Calculated properties

t-phase HfO2 (space group P42/nmc) with 6.25 cation% Sc and 3.12 cation% W, zero stress, one Hf29Sc2WO64 special quasirandom structure (SQS)
functional: r2SCAN+rVV10
volume per cation site: 32.94 Å³

gaseous TiCl(NMe2)⁺, doublet, cation of: chloro(dimethylamido)titanium
functional: ωB97X-D3(BJ)
Ti-Cl distance: 2.175 Å
Ti-N distance: 1.797 Å
Cl-Ti-N angle: 126 degrees

β-phase Si3N4 (0001) surface with areal densities of 6.0 NH2/nm² and 6.0 NH/nm², band of the C-H stretch of CH3 bonded to N (the 2nd highest in wavenumber of 4 such; one mode per cell) at the reacting site after the step N-H* + Hf(NEtMe)4 → N-Hf(NEtMe)3* + HNEtMe, supercell cross-section 1.5 nm²
functional: DFT-PBEsol
remark: not checked against measurements; the product may have lower forms
infrared intensity (per cell, field normal to the surface): 1.5 km/mol

gas-phase reaction Al(dmap)(CH3)2 → Al(CH3N(CH3)CH2CH(CH2)O)(CH3) + CH4, dmap: 1-dimethylamino-2-propoxide
functional: r2SCAN-D4//PBE0-D3(BJ)
remark: not checked against measurements
reaction enthalpy at 298 K: 115.5 kJ/mol

InCu4Ca [F-43m, no. 216], no grain boundaries, completely diffuse surface scattering, orientation average
functional: r2SCAN + SOC + a Boltzmann size-effect model
remark: not checked against measurements; its bulk resistivity comes from a calculation that missed its lab check
thin-film resistivity at 295 K (5 nm thick): 26.8 μΩ cm
thin-film resistivity at 295 K (10 nm thick): 20.7 μΩ cm
thin-film resistivity at 295 K (20 nm thick): 17.5 μΩ cm
thin-film resistivity at 295 K (50 nm thick): 15.6 μΩ cm

lone molybdenum adatom on a pseudomorphic Ir monolayer film on Ru(0001)
functional: DFT-PBEsol
remark: not checked against measurements; the added element's arrangement is assumed
hopping diffusion barrier in the easiest direction: 0.615 eV

gas-phase dissociative electron attachment e⁻ + ZnMe(OiPr) → Zn(OiPr)⁻ + CH3
functional: ωB97M-V//ωB97X-D3(BJ)
remark: not checked against measurements
thermochemical threshold energy at 0 K: 1.52 eV

splitting of chemisorbed CH3CCH into adsorbed CH2CCH and a hydrogen adatom on Si-terminated TaSi2(10-12)
functional: harmonic transition-state theory on RPBE//rev-vdW-DF2
log10 of the forward rate constant in s⁻¹ (200 °C): 4.1
log10 of the forward rate constant in s⁻¹ (300 °C): 5.5
log10 of the forward rate constant in s⁻¹ (400 °C): 6.6
log10 of the reaction probability per collision from the gas (300 °C): 0.0

pristine W(100), one impact of a neutral 25 eV He atom, target at 0 K, bombarded at normal incidence, line of incidence 1.87 and 1.94 Å from two W atoms in the top surface plane, depth zero at the highest host atom, negative on the vacuum side
functional: r2SCAN molecular dynamics
remark: one trajectory, not a mean
depth of the projectile (at 11.9 fs): 0.56 Å
depth of the projectile (at 13.7 fs): 0.31 Å
depth of the projectile (at 18.3 fs): -0.88 Å
depth of the projectile (at 20.4 fs): -1.53 Å
depth of the projectile (at 22.4 fs): -2.18 Å
depth of the projectile (at 26.3 fs): -3.47 Å

amorphous In-Ga oxide (In:Ga = 1:1), O atom (bonded to 3 In at 2.07 to 2.28 Å), defect-free, quenched sample 2
functional: HSE06 on r2SCAN geometries
remark: such values missed their lab check; a learned potential made the glass
quadrupole coupling C_Q of ¹⁷O: 4.30 MHz

low-density amorphous InGaZnO4 (4.75 g/cm³), In atom (neighbours O at 2.07, 2.14, 2.17 and 2.17 Å; nearest metal In at 3.02 Å; 2.03 Å from the defect) with the most spin in its sphere at an O vacancy (charge +1; the missing O was bonded to 3 In; nearest metals In at 2.0 Å, In at 2.2 Å, In at 2.3 Å, Ga at 3.3 Å and Ga at 3.7 Å)
functional: DFT-r2SCAN
remark: not checked against measurements; a learned potential made the glass; this method's Ga and In couplings were 30 to 70% too small in two measured radicals; the isotropic part lacks core polarization; this form is never the stable one in HSE06
isotropic ¹¹⁵In hyperfine coupling: 2700 MHz
principal ¹¹⁵In hyperfine value (smallest in size): 2646 MHz
principal ¹¹⁵In hyperfine value (middle in size): 2649 MHz
principal ¹¹⁵In hyperfine value (largest in size): 2804 MHz

face-centered cubic gold, Co substitutional (Co_Au)
functional: RPBE
local moment on the solute: 2.0 μB
change in the total moment from the defect: 2.0 μB

amorphous Al2O3 with 7.2 OH per nm², reaction GaMe3 → GaMe2* + Me* (GaMe3 = trimethylgallium), 1.11 nm² cell
functional: r2SCAN+rVV10
remark: one patch of a glass that a learned potential made; other bonds change too; the slab has a lower form
Bader charge of the reacting Al atom at the transition state: 2.56 e
Bader charge of the reacting O atom at the transition state: -1.47 e
Bader charge of the reacting Ga atom at the transition state: 1.47 e
Bader charge of the reacting C atom at the transition state: -0.65 e

protolytic elimination of HBr from NbBr5 + HI to form NbBr4I in the gas phase
functional: ωB97X-D3(BJ)
reaction entropy at 298 K and 1 bar: 7.4 J/(mol K)
zero-point contribution to the reaction enthalpy: 1.3 kJ/mol

gas-phase dissociative electron attachment e⁻ + CpH → Cp + H⁻, parent molecule: cyclopentadiene
functional: r2SCAN-D4//ωB97X-D3(BJ)
remark: not checked against measurements
thermochemical threshold energy at 0 K: 2.58 eV

O interstitial in amorphous In-Ga-Zn-O (In:Ga:Zn = 1:2:1), at a site where it rests at charge 0 as a peroxide ion, with O bonded to In at 2.14 Å, In at 2.20 Å, and O bonded to Zn at 2.01 Å, Zn at 2.21 Å, In at 2.25 Å
functional: HSE06 (relaxed in HSE06)
remark: a learned potential made the glass; not checked against measurements, and a related check on crystals missed; the RPA puts such levels lower in energy; one site in one model
transition level below conduction band (0/-2): 0.80 eV